r2SCAN run on technetium(VI) oxide (space group Pmmm), species: H2 O2 finished: exothermicity of the H2 uptake reaction = 2.49 eV per molecule, gravimetric H2 uptake in the first step = 0.22 %, exothermicity of the O2 uptake reaction = 1.48 eV per molecule, gravimetric O2 uptake in the first step = 5.5 %
r2SCAN run on zirconium tin germanide Zr5Sn3Ge (space group P63/mcm) finished: exothermicity of the H2 uptake reaction = 0.59 eV per molecule, gravimetric H2 uptake in the first step = 0.91 %
r2SCAN run on Zr5NiSb3 (space group P63/mcm) finished: exothermicity of the H2 uptake reaction = 1.01 eV per molecule, gravimetric H2 uptake in the first step = 0.53 %
r2SCAN run on copper oxide Cu11O6 (space group P-3m1), species: H2 O2 finished: exothermicity of the H2 uptake reaction = 1.61 eV per molecule, gravimetric H2 uptake in the first step = 1.52 %, exothermicity of the O2 uptake reaction = 3.04 eV per molecule, gravimetric O2 uptake in the first step = 10.1 %
PBE run on Zr6SiBi2 (space group P-62m), species: H2, start: crystal finished: exothermicity of the H2 uptake reaction = 1.37 eV per molecule, gravimetric H2 uptake in the first step = 0.44 %